Calculated properties

## GaAlPSb (R3m), (11-20) surface, 8.3 Å film
DFT-PBE results
mean nearest-neighbor separation: 2.444 angstrom
geometric slab thickness excluding atomic radii: 7.310 angstrom
shortest interatomic distance: 2.361 angstrom

## Cd (Fm-3m)
DFT-PBE results
lattice parameter a: 4.512 angstrom
D_calc: 8.127 g/cm3
mean nearest-neighbor separation: 3.191 angstrom
shortest interatomic distance: 3.191 angstrom
lab value: Cd (P63/mmc): density 8.64 g/cm³ (given as specific gravity)

## Ge₃Si₃N₈ (C2), substitutional gallium on the silicon site (Ga(Si)) (site 1 of 2), site fraction 1/6
PET-OMat-S (machine-learned potential) results
substitution energy E_sub: 2.43 eV

## SiGe (P-6m2), biaxially strained by +0.8% in the (0001) plane
DFT-PBE results
theoretical largest spacing between adjacent energy levels near the Fermi level: 0.362 eV
theoretical occupied-unoccupied gap: 0.362 eV
lab value: Si0.5Ge0.5 (alloy, amorphous): optical gap 1.43 eV (film, hydrogenated a-Si,Ge:H, about 50 at.% Ge, magnetron sputtered, Tauc plot)